Simulation summary

crystal  space group  theory  result
Ir2RhMo  Amm2  r2SCAN  field gradient Vzz (Rh) -1.45 ×10²¹ V/m²; field gradient's asymmetry (Rh) 0.52
Pb2Cs2Te3  C2/c  r2SCAN+rVV10  field gradient Vzz (Cs) 4.47 ×10²¹ V/m²; field gradient's asymmetry (Cs) 0.48; quadrupole coupling size (Cs) 0.371 MHz; highest NQR line (Cs) 0.078 MHz; field gradient Vzz (Pb) -13.7 ×10²¹ V/m²; field gradient's asymmetry (Pb) 0.16
Cd2MgPbF8  P2/m  r2SCAN  field gradient Vzz (Pb) 19.1 ×10²¹ V/m²; field gradient's asymmetry (Pb) 0.06; field gradient Vzz (Mg) 0.51 ×10²¹ V/m²; field gradient's asymmetry (Mg) 0.70; quadrupole coupling size (Mg) 2.47 MHz; highest NQR line (Mg) 0.687 MHz
C4H8N2O6U  C2/c  r2SCAN+rVV10  field gradient Vzz (N) 8.64 ×10²¹ V/m²; field gradient's asymmetry (N) 0.81; quadrupole coupling size (N) 4.27 MHz; highest NQR line (N) 4.07 MHz; field gradient Vzz (U) 83.9 ×10²¹ V/m²; field gradient's asymmetry (U) 0.21
SrCa2Mg  P4mm  r2SCAN  field gradient Vzz (Sr) -1.33 ×10²¹ V/m²; field gradient's asymmetry (Sr) 0.00; quadrupole coupling size (Sr) 9.79 MHz; highest NQR line (Sr) 1.63 MHz; field gradient Vzz (Mg) 0.03 ×10²¹ V/m²
PtSc3C  Imma  r2SCAN  field gradient Vzz (C) 0.14 ×10²¹ V/m²; field gradient's asymmetry (C) 0.97
IrRhV2  P4/mmm  r2SCAN  field gradient Vzz (V) -1.25 ×10²¹ V/m²; field gradient's asymmetry (V) 0.86; quadrupole coupling size (V) 1.57 MHz; highest NQR line (V) 0.309 MHz; field gradient Vzz (Rh) 5.64 ×10²¹ V/m²; field gradient's asymmetry (Rh) 0.23
AgPd3Mg6  P21/m  r2SCAN  field gradient Vzz (Ag) 0.81 ×10²¹ V/m²; field gradient's asymmetry (Ag) 0.21
AgY4SeS2  P2/m  r2SCAN  field gradient Vzz (Ag) -5.86 ×10²¹ V/m²; field gradient's asymmetry (Ag) 0.43; field gradient Vzz (Se) 3.19 ×10²¹ V/m²; field gradient's asymmetry (Se) 0.51
EuZn2As2  P-3m1  r2SCAN  field gradient Vzz (Eu) -0.70 ×10²¹ V/m²; field gradient's asymmetry (Eu) 0.00; quadrupole coupling size (Eu) 15.3 MHz; highest NQR line (Eu) 4.59 MHz; field gradient Vzz (Zn) 0.55 ×10²¹ V/m²; field gradient's asymmetry (Zn) 0.00
In2Ti6Si  P-62m  r2SCAN  field gradient Vzz (In) 18.2 ×10²¹ V/m²; field gradient's asymmetry (In) 0.06; quadrupole coupling size (In) 340 MHz; highest NQR line (In) 56.6 MHz; field gradient Vzz (Si) 0.05 ×10²¹ V/m²; field gradient's asymmetry (Si) 0.20
FeCuAsO6  C2/c  r2SCAN+U  field gradient Vzz (Cu) -21.2 ×10²¹ V/m²; field gradient's asymmetry (Cu) 0.05; quadrupole coupling size (Cu) 113 MHz; highest NQR line (Cu) 56.5 MHz; field gradient Vzz (Fe) 2.18 ×10²¹ V/m²; field gradient's asymmetry (Fe) 0.35
K2TlCdCl5  Immm  r2SCAN+rVV10  field gradient Vzz (Cd) 1.20 ×10²¹ V/m²; field gradient's asymmetry (Cd) 0.60
C6H11NO2  P-1  r2SCAN+rVV10  field gradient Vzz (N) 2.71 ×10²¹ V/m²; field gradient's asymmetry (N) 0.23; quadrupole coupling size (N) 1.34 MHz; highest NQR line (N) 1.08 MHz
Rh4Cr3Mo  I4/mmm  r2SCAN  field gradient Vzz (Rh) 2.48 ×10²¹ V/m²; field gradient's asymmetry (Rh) 0.14
BiBaAs  P21/m  r2SCAN+rVV10  field gradient Vzz (Ba) 1.66 ×10²¹ V/m²; field gradient's asymmetry (Ba) 0.73; quadrupole coupling size (Ba) 9.49 MHz; highest NQR line (Ba) 5.14 MHz; field gradient Vzz (Bi) -84.4 ×10²¹ V/m²; field gradient's asymmetry (Bi) 0.05